Computed values

[PET-OMat-S (machine-learned potential)] TaNbCo4 (F-43m), -1% uniaxial strain along [001]: ΔE vs. the undeformed cell = 1.027 meV/atom, uniaxial stress (tension positive) = -2.581 GPa
[rigid-ion Morse (force field)] rhombohedral magnesium metastannate (R32), +1.2% axial strain in the [112̄0] direction: ΔE vs. the undeformed cell = 0.988 meV/atom, uniaxial stress (tension positive) = 2.345 GPa
[LDA] monoclinic In₅N₂As₃ (C2), -0.5% equibiaxial strain in (001): ΔE vs. the undeformed cell = 0.417 meV/atom, average in-plane normal stress (+ tensile, − compressive) = -0.626 GPa
[PBE+D3(BJ)] aurivilliusite (Hg₂OI), -0.8% axial strain in the [100] direction: ΔE vs. the undeformed cell = 0.327 meV/atom, uniaxial stress (tension positive) = -0.497 GPa
[r2SCAN] WMoTe4, sheet, +1.6% biaxial strain in its plane: ΔE vs. the undeformed cell = 6.262 meV/atom, average in-plane stress (tensile positive) = 1.662 N/m
[PET-OMat-S (machine-learned potential)] rhombohedral ordered Mg₀.₂Zn₀.₈S (R3m), +3% (0001) biaxial strain, out-of-plane dimension fixed: ΔE vs. the undeformed cell = 17.06 meV/atom, average in-plane normal stress (+ tensile, − compressive) = 4.108 GPa
[r2SCAN] In5P2As3 (Imm2), +0.75% biaxial strain in the (010) plane: ΔE vs. the undeformed cell = 1.143 meV/atom, average in-plane normal stress (+ tensile, − compressive) = 0.904 GPa
[LDA] cubic Ba₃NAs (Pm3̄m), +1% strain along the [111] axis, no transverse cell relaxation: ΔE vs. the undeformed cell = 0.741 meV/atom, uniaxial stress (tension positive) = 0.776 GPa
[PET-OMat-S (machine-learned potential)] rhombohedral CoNiSi₄ (R3̄m), +3% strain along the [0001] axis, no transverse cell relaxation: ΔE vs. the undeformed cell = 7.711 meV/atom, uniaxial stress (tension positive) = 6.062 GPa
[GFN1-xTB (tight binding)] trigonal GaAl₂As₃ (P3m1), +1% equibiaxial strain in (0001): ΔE vs. the undeformed cell = 1.707 meV/atom, average in-plane normal stress (+ tensile, − compressive) = 1.216 GPa
[PBEsol] orthorhombic In₂GaBi₃ (C222), +1.6% equibiaxial strain in (100) (remark: doubtful): ΔE vs. the undeformed cell = 3.149 meV/atom
[SevenNet-l3i5 (machine-learned potential)] 3C-SiC (F-43m), +3% uniaxial strain along [110]: ΔE vs. the undeformed cell = 9.354 meV/atom, uniaxial stress (tension positive) = 9.557 GPa